{"formula": "VNbO4", "sg": "Imm2", "xc": "DFT-PBE", "average DOS within approximately ±0.4 eV of the Fermi level [states/eV per atom]": 0.280, "spin polarisation of the electronic states near the Fermi level [%]": 68.54, "max. atomic spin moment ms [μ_B]": 1.176}
{"formula": "Hf2Zr2CN3", "sg": "R-3m", "case": "neutral C vacancy, 32-atom cell", "xc": "DFT-PBEsol", "average DOS within approximately ±0.4 eV of the Fermi level [states/eV per atom]": 0.286}